{"formula": "the reaction SiH2Cl2* → SiH2Cl* + Cl* on Si-terminated Mo3Si(110) precovered with 8.9 Si per nm²", "case": "1.35 nm² cell", "xc": "rev-vdW-DF2", "remark": "not checked against measurements", "ΔE of reaction with adsorbates at infinite separation [eV]": -0.89}
{"formula": "5-coordinated surface site of GaF3 (01-12)", "case": "ligand transfer F* + AlCl3 → Cl* + AlFCl2, which hands Cl to a top Ga atom (originally bonded to 5 F), 2.01 nm² supercell", "xc": "HSE06-D3(BJ)//r2SCAN+rVV10", "remark": "not checked against measurements; the ligand ends on another atom", "energy change from the most tightly bound state found to the separated products [eV]": 2.51}
{"formula": "WO3 in the amorphous state", "case": "reaction W-O + HCl → W-Cl + H-O of one molecule with one W-O bond, at one 1.7 Å bond picked for a low transition state, with the attacked W bonded to 5 O, and the leaving O to 1 W", "xc": "r2SCAN+rVV10", "remark": "this method missed its lab check on reaction energies; a learned potential made the glass; other bonds change too; its cells are open ones, with large voids; the search is unsure in glasses with a metal; the attacked bond doesn't fully break", "reaction energy relative to the gas-phase molecule and the pristine glass (negative = exothermic) [eV]": -1.09}
{"formula": "elementary step CH3CH(CH3)CH3* + * → CH3C(CH3)CH3* + H* on NiAl(100) with Al termination", "xc": "optB88-vdW//rev-vdW-DF2", "remark": "not checked against measurements", "ΔE of reaction with adsorbates at infinite separation [eV]": -0.48}